Relaxed structures from a DFT study of a free-standing (211) film of 5 cation layers cut from antipolar orthorhombic (Pbca) HfO2; indexed on a 10.0 × 5.2 × 5.0 Å cell, at +3% biaxial strain, bare

They can include metastable forms, forms that only their symmetry keeps from distorting, and reference structures, such as a clean host or a free molecule. Many lattices were held, and may come from another functional. Learned potentials proposed many of the starting structures, and made any amorphous part.

A film (40 Hf and 80 O atoms), relaxed in r2SCAN+rVV10:
120
Lattice="7.4714 0 0 0.2531 12.7023 0 0 0 28.2" pbc="T T F"
O 2.01 1.978 7.009
O 2.699 9.523 7.075
O 4.21 12.333 7.302
O 4.596 3.473 7.416
O 6.523 9.614 7.461
O 0.548 12.122 7.522
O 3.258 6.438 7.639
O 6.958 6.102 7.802
Hf 3.767 1.686 7.926
Hf 2.428 11.274 7.938
Hf 5.925 11.423 8.091
Hf 0.517 1.428 8.203
Hf 4.902 5.233 8.239
O 5.823 1.005 8.473
Hf 6.929 8.044 8.51
Hf 1.513 5.45 8.556
Hf 3.288 8.419 8.599
O 0.687 3.572 8.772
O 2.156 0.503 8.999
O 1.425 7.57 9.027
O 4.336 10.305 9.086
O 5.135 7.407 9.225
O 3.23 4.786 9.481
O 1.92 10.227 9.569
O 5.748 4.429 9.908
O 6.595 11.644 9.941
O 3.918 2.065 10.008
O 0.186 1.579 10.335
O 0.805 5.622 10.439
O 7.055 8.708 10.457
Hf 5.603 0.816 10.653
Hf 7.485 3.718 10.784
O 3.29 8.317 10.783
O 4.115 12.391 10.923
Hf 2.178 0.973 11.023
Hf 4.077 3.925 11.107
Hf 1.292 7.578 11.24
Hf 3.266 10.534 11.179
Hf 5.282 7.751 11.439
O 2.004 3.141 11.474
O 1.598 11.885 11.521
Hf 7.344 10.691 11.574
O 5.761 2.696 11.748
O 4.523 5.845 11.794
O 5.285 9.839 11.945
O 1.492 9.425 12.255
O 6.546 12.538 12.301
O 7.023 7.141 12.403
O 2.038 6.515 12.776
O 2.714 1.21 12.936
O 0.122 4.235 12.933
O 3.887 3.83 13.258
O 4.512 7.873 13.38
O 3.414 10.959 13.385
Hf 1.848 3.026 13.622
Hf 3.776 5.974 13.746
O 7.121 10.556 13.725
O 0.115 1.857 13.837
Hf 5.91 3.151 13.865
Hf 0.327 6.134 14.003
Hf 5.062 9.772 14.111
Hf 6.729 0.013 14.296
O 5.07 1.318 14.314
Hf 1.64 9.924 14.345
O 5.757 5.337 14.399
Hf 3.32 0.149 14.552
O 2.007 4.92 14.691
O 0.887 8.014 14.726
O 1.545 12.068 14.879
O 2.523 2.021 15.249
O 5.277 11.644 15.218
O 3.348 9.366 15.335
O 5.815 8.731 15.721
O 6.317 3.343 15.859
O 3.895 6.435 15.867
O 0.128 6.031 16.174
O 0.869 10.063 16.3
O 6.876 0.494 16.408
Hf 5.584 5.201 16.532
O 3.129 0.04 16.693
Hf 7.57 8.19 16.69
O 3.834 4.074 16.77
Hf 2.149 5.377 16.785
Hf 4.063 8.312 16.908
Hf 1.335 11.951 17.051
Hf 2.966 2.24 17.203
O 1.281 3.533 17.204
O 2.047 7.515 17.323
Hf 5.367 12.137 17.39
Hf 7.022 2.369 17.53
O 5.752 7.107 17.644
O 4.561 10.222 17.691
O 4.947 1.561 17.84
O 1.256 1.159 18.156
O 6.321 4.277 18.24
O 7.111 11.45 18.213
O 2.147 11.052 18.673
O 2.618 5.547 18.769
O 0.177 8.606 18.781
O 3.876 8.199 19.072
O 3.066 2.72 19.239
O 4.723 12.204 19.402
Hf 1.889 7.428 19.64
Hf 5.914 7.593 19.626
Hf 3.885 10.277 19.603
O 6.757 2.17 19.651
Hf 0.467 10.625 19.875
Hf 4.588 1.599 20.002
O 7.531 6.338 19.995
Hf 1.339 1.552 20.238
Hf 6.65 4.382 20.192
O 5.08 5.827 20.297
O 5.802 9.584 20.343
Hf 3.186 4.679 20.452
O 2.073 9.392 20.521
O 0.724 12.428 20.667
O 1.14 3.642 20.773
O 4.913 3.431 20.962
O 3.046 1.086 21.144
O 2.516 6.355 21.191
